rev-vdW-DF2 predicts that HCl* on Cl-precovered Mo(321), 7.2 Cl nm⁻² (slab cell with a surface area of 1.11 nm²) has a net adsorbate charge (Bader partitioning of the electron density) of -0.01 e, an adsorbate-induced work function change of -0.01 eV and a harmonic ν_max of the adsorbate of 2755 cm⁻¹.
rev-vdW-DF2 gives OOH* on Cl-precovered Rh(111), 6.0 Cl nm⁻² (slab cell with a surface area of 1.01 nm²) (remark: an adsorbed state may be short-lived) a net adsorbate charge (Bader partitioning of the electron density) of -0.45 e, an adsorbate-induced work function change of 0.30 eV and a harmonic ν_max of the adsorbate of 3247 cm⁻¹.
rev-vdW-DF2 predicts that NiHCl(ads) on NiAl(100) with Al termination has a net adsorbate charge (Bader partitioning of the electron density) of -2.40 e, an adsorption-induced work function change at a coverage of one adsorbate per 1.0 nm² of 0.38 eV and a harmonic ν_max of the adsorbate of 1377 cm⁻¹.
rev-vdW-DF2 gives IrOCp adsorbed on Ir(100) (remark: an adsorbate's ring lies on the surface, and has nearly left its metal; some starts fell apart, so it may be short-lived) a net adsorbate charge (Bader partitioning of the electron density) of -0.20 e, an adsorption-induced work function change at a coverage of one adsorbate per 1.19 nm² of -0.52 eV and a harmonic ν_max of the adsorbate of 3045 cm⁻¹.
rev-vdW-DF2 predicts that HCO adsorbed on Ru(10-15) precovered with 1.2 dmbd per nm² (1.69 nm² cell, dmbd: 2,3-dimethylbutadiene) has a net adsorbate charge (Bader partitioning of the electron density) of -0.85 e, an adsorbate-induced work function change of 0.00 eV and a harmonic ν_max of the adsorbate of 1931 cm⁻¹.